We ran PBE+D3(BJ) on a 2D sheet of monoclinic PtSSe (space group P21/m, monoclinic) (2 layers) and found that its ionization energy is 5.13 eV.
We ran DFT (PBE) on a (110)-oriented chalcopyrite magnesium silicon arsenide surface (6.3 Å film) and found that its ionization energy is 5.05 eV.
We ran HSE06@PBE on a (100)-oriented tetragonal K2HgO2 surface (space group I4/mmm, tetragonal) (3.9 Å film) and found that its ionization energy is 4.06 eV.
We ran r2SCAN meta-GGA on a (001)-oriented surface of sodium chloride (NaCl) (8.4 Å film) and found that its ionization energy is 7.04 eV. Measurements on NaCl (Fm-3m) find an ionisation energy of 8.54 eV (photoelectric threshold).
When a (001)-oriented B1 lead selenide surface (15.6 Å film) is calculated with r2SCAN meta-GGA, the ionization energy is 4.60 eV.
We ran DFT (PBE) on a (0001)-oriented surface of rhombohedral rhodium(III) oxide (Rh2O3) (space group R-3c, rhombohedral) (9.3 Å film) and found that its ionization energy is 4.98 eV.
When the (11-20) surface of Sn2GeSi (space group R3m) (6.3 Å film, hydrogen-capped) is calculated with PBE+D3(BJ), the ionization energy is 4.60 eV.
When a (11-20)-oriented rhombohedral Al2CS surface (space group R3m, rhombohedral) (6.9 Å film) is calculated with DFT (PBE), the ionization energy is 4.85 eV.
We ran r2SCAN meta-GGA on a 2D sheet of ordered GaSe0.5S0.5 (remark: doubtful) and found that its ionization energy is 6.14 eV.
We ran DFT (PBEsol) on the (11-20) surface of In2Ga3P5 (space group R3m) (4.0 Å film) and found that its ionization energy is 5.53 eV.
When a (111)-oriented β-lead fluoride surface (6.8 Å film) is calculated with DFT (PBEsol), the ionization energy is 6.49 eV.
We ran rev-vdW-DF2 on a 2D sheet of trigonal germanium monohydride (GeH) (space group P-3m1, trigonal) (2 layers) and found that its ionization energy is 5.06 eV.
When the (010) surface of SnGe5 (space group Imm2) (12.4 Å film, hydrogen-capped) is calculated with DFT (PBEsol), the ionization energy is 4.18 eV.
When a (010)-oriented monoclinic sodium hydroxide surface (5.1 Å film) is calculated with DFT (PBEsol), the ionization energy is 4.24 eV.
When the (100) surface of In3GaTe2Se2 (space group C2) (4.1 Å film) is calculated with HSE06 hybrid DFT, the ionization energy is 5.72 eV.
When a (11-20)-oriented wurtzite cadmium oxide surface (5.5 Å film) is calculated with r2SCAN meta-GGA, the ionization energy is 5.87 eV.